Simulation summary

We ran rev-vdW-DF2 on C2H5OH* on an otherwise adsorbate-free Mo(110) facet (molecular adsorption, coverage 0.89 nm⁻²) and found that its d_min(O_ads-Mo_surf) is 2.36 Å.